DFT results

* Ge-Ti co-doped m-Hf0.5Zr0.5O2 (P21/c), 6.25 cat% Ge and 6.25 cat% Ti, no applied stress, one SQS realization with cell contents Hf14Zr14Ge2Ti2O64: DFT (LDA) (remark: not checked against measurements) ΔE relative to the polar Pca2_1 phase -37.7 meV per formula unit
* Pr:ZrO2 in the antipolar Pbca phase, 6.25 cation% Pr, with compensating V_O on 1.56% of O sites, no applied stress, one SQS realization with cell contents Zr30Pr2O63: DFT (LDA) (remark: not checked against measurements) ΔE relative to the polar Pca2_1 phase -6.8 meV per formula unit
* Ho:Hf0.5Zr0.5O2 in the antipolar Pbca phase, 6.25 cation% Ho, with compensating V_O on 1.56% of O sites, no applied stress, one SQS realization with cell contents Hf15Zr15Ho2O63: DFT-PBEsol (remark: not checked against measurements) ΔE relative to the polar Pca2_1 phase -10.2 meV per formula unit
* antipolar orthorhombic (Pbca) HfO2 with Gd on 12.5% of the cation sites, Si on 6.25% of the cation sites and compensating vacancies on 3.12% of the O sites, stress-free, one quasi-random Hf26Gd4Si2O62 cell: r2SCAN+rVV10 (remark: not checked against measurements; the polar phase is strongly distorted) ΔE relative to the polar Pca2_1 phase -0.4 meV per formula unit
* antipolar Pbca-ZrO2 with 6.25% of the host cations replaced by yttrium and 3.12% by molybdenum, no applied stress, one SQS realization with cell contents Zr29Y2MoO64: HSE06 on r2SCAN+rVV10 geometries (remark: not checked against measurements) ΔE relative to the polar Pca2_1 phase -5.3 meV per formula unit
* antipolar Pbca-HfO2 with 3.12% of the host cations replaced by lanthanum and 3.12% by vanadium, no applied stress, one SQS realization with cell contents Hf30LaVO64: r2SCAN+rVV10 (remark: not checked against measurements) ΔE relative to the polar Pca2_1 phase -16.1 meV per formula unit
* (Sc, H)-codoped HfO2 in the antipolar Pbca structure (6.25% cation and 3.12% anion substitution, respectively), no applied stress, one SQS realization with cell contents Hf30Sc2O62H2: DFT (LDA) (remark: not checked against measurements) ΔE relative to the polar Pca2_1 phase -16.7 meV per formula unit
* tetragonal (P42/nmc) ZrO2 with Y on 6.25% of the cation sites and Cl on 3.12% of the anion sites, stress-free, one quasi-random Zr30Y2O62Cl2 cell: DFT-r2SCAN (remark: the same calculation in r2SCAN+rVV10 missed its lab check) ΔE relative to the polar Pca2_1 phase 28.5 meV per formula unit
* orthorhombic antipolar Hf0.75Zr0.25O2 (space group No. 61, Pbca) containing uncompensated oxygen vacancies on 6.25% of the O sublattice, no applied stress, one SQS realization with cell contents Hf24Zr8O60: DFT-PBEsol (remark: not checked against measurements) ΔE relative to the polar Pca2_1 phase -18.4 meV per formula unit
* tetragonal polymorph of HfO2 (P42/nmc) with 6.25% of its cation sites taken by Al and 3.12% by W, no applied stress, one SQS realization with cell contents Hf29Al2WO64: DFT (LDA) (remark: the same calculation in r2SCAN+rVV10 missed its lab check; the tetragonal cell is distorted, and is tetragonal only on average) ΔE relative to the polar Pca2_1 phase 19.9 meV per formula unit
* Y:Hf0.25Zr0.75O2 in the antipolar Pbca phase, 12.5 cation% Y, with compensating V_O on 3.12% of O sites, no applied stress, one SQS realization with cell contents Zr21Hf7Y4O62: DFT (LDA) (remark: not checked against measurements; a more distorted form of the stress-free polar phase is lower) ΔE relative to the polar Pca2_1 phase -20.4 meV per formula unit
* antipolar orthorhombic (Pbca) ZrO2 with Mg on 6.25% of the cation sites and Nb on 12.5% of the cation sites, stress-free, one quasi-random Zr26Nb4Mg2O64 cell: DFT (LDA) (remark: not checked against measurements) ΔE relative to the polar Pca2_1 phase -8.4 meV per formula unit
* La-V co-doped m-ZrO2 (P21/c), 9.38 cat% La and 9.38 cat% V, no applied stress, one SQS realization with cell contents Zr26La3V3O64: DFT-r2SCAN (remark: not checked against measurements; the polar phase is strongly distorted) ΔE relative to the polar Pca2_1 phase 9.4 meV per formula unit
* P42/nmc La:HfO2 (12.5% La on the cation sublattice, 3.12% compensating V_O on the O sublattice, dopants filling adjacent (010) cation planes in sequence, indexed in the polar-phase cell), supercell of Hf28La4O62, σij = 0 for all components: DFT-PBEsol (remark: the same calculation in r2SCAN+rVV10 missed its lab check; the tetragonal cell is distorted, and is tetragonal only on average) ΔE relative to the polar Pca2_1 phase -11.3 meV per formula unit
* tetragonal polymorph of Hf0.5Zr0.5O2 (P42/nmc) with 6.25% of its cation sites taken by Y and 6.25% by P, no applied stress, one SQS realization with cell contents Hf14Zr14Y2P2O64: r2SCAN+rVV10 (remark: this method missed its lab check; the tetragonal cell is distorted, and is tetragonal only on average) ΔE relative to the polar Pca2_1 phase -102.0 meV per formula unit
* tetragonal polymorph of Hf0.5Zr0.5O2 (P42/nmc) with 9.38% of its cation sites taken by Al and 9.38% by V, no applied stress, one SQS realization with cell contents Hf13Zr13Al3V3O64: HSE06 on r2SCAN+rVV10 geometries (remark: the same calculation in r2SCAN+rVV10 missed its lab check; the tetragonal cell is distorted, and is tetragonal only on average) ΔE relative to the polar Pca2_1 phase -55.1 meV per formula unit